Simulation summary

## L12 NbRu3 (Pm-3m)
DFT (PBEsol) results
remark: without LO-TO splitting
top optical phonon: 210 cm⁻¹